## initially bare anatase TiO2(001), after adsorbing 5.5 HF per nm², 1.28 nm² cell
r2SCAN+rVV10 results
remark: a rebuilt layer, which a real surface needn't reach; from a provisional projection; the starting surface has a lower form
mean F-Ti ICOHP (added F bonded to 1 Ti): -5.16 eV
mean F-Ti bond order ICOBI (added F bonded to 1 Ti): 0.72

## interstitial H near the interface of SiO2 on the polar faces of 4H-SiC (model 3), 4.7 Å into the 4H-SiC from interface 2, the C face, (000-1), of 4H-SiC against SiO2, bonded to 1 C at charge +1, bonded to 3 Si at charge -1
TASK results
remark: one site in one model; shallow levels aren't counted
stable charge with the Fermi level at the VBM of 4H-SiC: 1 e
stable charge with the Fermi level at the CBM of 4H-SiC: -1 e

## gaseous VCpF, name: (cyclopentadienyl)fluorovanadium
binary-encounter-Bethe (BEB) theory on Hartree-Fock orbitals with an ωB97M-V threshold results
remark: not checked against measurements
total electron-impact ionization cross section at 8 eV: 0.0289 Å²
total electron-impact ionization cross section at 10 eV: 0.262 Å²
total electron-impact ionization cross section at 12 eV: 0.989 Å²
total electron-impact ionization cross section at 15 eV: 2.08 Å²
total electron-impact ionization cross section at 20 eV: 4.85 Å²
total electron-impact ionization cross section at 30 eV: 9.25 Å²

## Ir(100) with adsorbed CHCCCH
optB88-vdW//rev-vdW-DF2 results
remark: the same calculation in rev-vdW-DF2 missed its lab check on binding energies
harmonic free energy of adsorption at 10 Pa (200 °C): -3.46 eV
harmonic free energy of adsorption at 10 Pa (300 °C): -3.17 eV
harmonic free energy of adsorption at 10 Pa (400 °C): -2.88 eV

## amorphous Al3O3N, reaction Al-N + NH3 → Al-NH2 + H-N of one molecule with one Al-N bond, at one 1.92 Å bond picked as typical, with the attacked Al bonded to 2 O and 2 N, and the leaving N to 4 Al at angles of 100°, 101° and 113° to the bond
PBE0-D3(BJ) on r2SCAN+rVV10 geometries results
remark: barely checked against measurements; a learned potential made the glass; other bonds change too; probably about 0.2 eV too low, to judge by coupled cluster on molecules; the search is unsure in glasses with a metal; includes a lasting rearrangement of the glass
transition-state energy (relative to the free gas and the empty glass): 3.21 eV

## hydroxylated monoclinic HfO2(001), with 7.6 bridging OH per nm², band of the antisymmetric Hf-O stretch of OH bonded to two Hf (mixed with the antisymmetric Hf-O stretch of O bonded to two Hf and Mo; 2 modes per cell) at the reacting site before the step O-H* + O-MoO2Cl* → (O)2MoO2* + HCl (earlier: MoO2Cl2 binds at O-H and loses Cl as HCl), 1.1 nm² cell
r2SCAN+rVV10 results
remark: such values missed their lab check in r2SCAN+rVV10; less sure, as it couples to atoms that were held
harmonic wavenumber (intensity-weighted mean): 535 cm-1
harmonic wavenumber with D in place of H: 519 cm-1

## amorphous Ta2O5 with 4.7 OH per nm², N atom (bonded to 2 H and C, and to Ta of the surface) of intact adsorbed aniline, coverage 0.79 per nm²
r2SCAN ΔSCF on r2SCAN+rVV10 geometries results
remark: its lab check passed, but had no case like this; one small patch, and a learned potential made the glass; the surface is metastable, as it has a lower form
core-level N 1s binding energy (from the vacuum level of the adsorbate-free surface, calibrated to one measured line): 404.84 eV

## the reactant complex of the gas-phase abstraction Hf(CH3O)4 + OH → Hf(CH3O)3(HCHO) + H2O, doublet
PW6B95-D3(BJ)//ωB97X-D3(BJ) results
remark: not checked against measurements
enthalpy at 298 K relative to the separated reactants: -93.4 kJ/mol